Calculated properties

Y2CN2O2 [P63/mmc], +1.5% uniaxial strain along [0001] by DD-r2SCANH → calculated band gap 6.24 eV
ZnTa2O6 [P42/mnm] by hybrid DFT (HSE06) → calculated lowest direct band-gap energy E$_{dir}$ 4.455 eV [experiment: ZnTa2O6 (Pbcn): band gap 4.36 eV]
CdNi$_6$V [P4/mmm, tetragonal] by PET-OMat-S (machine-learned potential) → enthalpy of formation -0.09 eV/atom
P$_3$W$_2$ [P-6m2, hexagonal] by r2SCAN+SOC → volume per atom 15.6 Å3/atom